{"compound": "Sr14Cu13As14", "space_group": "P-6", "system": "no spin", "method": "DFT (r2SCAN)", "density [g/cm³]": 5.51, "cohesive energy [eV/atom]": 3.79, "states at Fermi level [per eV per atom]": 0.11}
{"compound": "Cd4AlCrO(BF4)4F11", "space_group": "P1", "method": "r²SCAN+rVV10", "density [g/cm³]": 4.11, "energy above competing phases [meV/atom]": 68, "cohesive energy [eV/atom]": 4.50}
{"compound": "orthorhombic AsPSe3", "space_group": "Pnn2, No. 34", "method": "r²SCAN+D4", "density [g/cm³]": 4.31, "energy above competing phases [meV/atom]": 10}
{"compound": "Mg2Sn7Te10", "space_group": "P-3m1", "method": "DFT (r2SCAN)", "density [g/cm³]": 5.67, "energy above competing phases [meV/atom]": 48, "cohesive energy [eV/atom]": 2.95, "states at Fermi level [per eV per atom]": 0.39}
{"compound": "orthorhombic PdSc24Te11S24", "space_group": "Pmmm, No. 47", "method": "HSEsol", "density [g/cm³]": 3.85}
{"compound": "monoclinic LuBi3O6", "space_group": "Cm, No. 8", "method": "r²SCAN+U", "density [g/cm³]": 9.12, "energy above competing phases [meV/atom]": 49}
{"compound": "trigonal Ta3In2C2", "space_group": "P-3m1, No. 164", "method": "DFT (r2SCAN)", "density [g/cm³]": 12.14, "cohesive energy [eV/atom]": 6.74, "states at Fermi level [per eV per atom]": 0.36}
{"compound": "triclinic NaLi3V4O12", "space_group": "P1, No. 1", "system": "non-spin-polarized", "method": "DFT (r2SCAN)", "density [g/cm³]": 2.96, "cohesive energy [eV/atom]": 5.43}
{"compound": "monoclinic TlCa5Co2(SeO3)8", "space_group": "C2, No. 5", "method": "r²SCAN+U", "density [g/cm³]": 3.92, "energy above competing phases [meV/atom]": 11}
{"compound": "cubic copper(I) tetracyanoborate", "space_group": "P-43m, No. 215", "method": "r²SCAN+rVV10", "density [g/cm³]": 1.91, "energy above competing phases [meV/atom]": 516, "cohesive energy [eV/atom]": 5.82, "observed": "density = 1.849 g/cm³ (from X-ray cell)"}
{"compound": "orthorhombic BaIrAs2", "space_group": "Cmcm, No. 63", "method": "DFT-PBEsol", "density [g/cm³]": 8.99, "energy above competing phases [meV/atom]": 8, "states at Fermi level [per eV per atom]": 0.46}
{"compound": "trigonal Sc2HfN3", "space_group": "P-3m1, No. 164", "method": "r²SCAN+rVV10", "density [g/cm³]": 7.56, "energy above competing phases [meV/atom]": 13, "cohesive energy [eV/atom]": 7.15, "states at Fermi level [per eV per atom]": 0.17}
{"compound": "rhombohedral ScGeS3", "space_group": "R-3, No. 148", "method": "DFT (r2SCAN)", "density [g/cm³]": 3.13, "energy above competing phases [meV/atom]": 54, "cohesive energy [eV/atom]": 4.56}
{"compound": "triclinic TlIn6O9F3", "space_group": "P1, No. 1", "method": "DFT (r2SCAN)", "density [g/cm³]": 7.42, "energy above competing phases [meV/atom]": 29, "cohesive energy [eV/atom]": 4.25}
{"compound": "tetragonal CaLaAlO4", "space_group": "I4mm, No. 107", "method": "DFT (r2SCAN)", "density [g/cm³]": 5.30, "energy above competing phases [meV/atom]": 29, "cohesive energy [eV/atom]": 6.47}
{"compound": "Sr4Ta4O13(O2)", "space_group": "Cm", "method": "r²SCAN+rVV10", "density [g/cm³]": 7.07, "energy above competing phases [meV/atom]": 46, "cohesive energy [eV/atom]": 6.83}
{"compound": "tetragonal YPd5Cd2", "space_group": "I4/mmm, No. 139", "method": "DFT (r2SCAN)", "density [g/cm³]": 10.24, "energy above competing phases [meV/atom]": 36, "cohesive energy [eV/atom]": 3.98, "states at Fermi level [per eV per atom]": 0.35}
{"compound": "tetragonal Zr2RuPd2Bi2", "space_group": "I4/mmm, No. 139", "method": "DFT (r2SCAN)", "density [g/cm³]": 10.03, "energy above competing phases [meV/atom]": 125, "cohesive energy [eV/atom]": 4.85, "states at Fermi level [per eV per atom]": 0.45}
{"compound": "orthorhombic Co3O4(OH)2", "space_group": "Pnma, No. 62", "method": "r²SCAN+U", "density [g/cm³]": 5.38, "energy above competing phases [meV/atom]": 50}
{"compound": "cubic Ba2GaNbO6", "space_group": "Fm-3m, No. 225", "method": "DFT (r2SCAN)", "density [g/cm³]": 6.75, "energy above competing phases [meV/atom]": -5, "cohesive energy [eV/atom]": 5.98}
{"compound": "crednerite CuMnO2", "method": "r²SCAN+U", "density [g/cm³]": 5.40, "energy above competing phases [meV/atom]": -17, "observed": "density = 5380 kg/m³ (crednerite)"}
{"compound": "AsTe2", "space_group": "P-3m1", "method": "optB86b-vdW", "density [g/cm³]": 6.54, "energy above competing phases [meV/atom]": 52, "states at Fermi level [per eV per atom]": 0.62}
{"compound": "Nb4V3Cr3Si2", "space_group": "P-6m2", "method": "DFT (r2SCAN)", "density [g/cm³]": 7.20, "energy above competing phases [meV/atom]": 69, "cohesive energy [eV/atom]": 5.26, "states at Fermi level [per eV per atom]": 0.61}
{"compound": "orthorhombic Ti2GeSi3", "space_group": "Pmma, No. 51", "method": "DFT-PBEsol", "density [g/cm³]": 4.87, "energy above competing phases [meV/atom]": 3, "states at Fermi level [per eV per atom]": 0.25}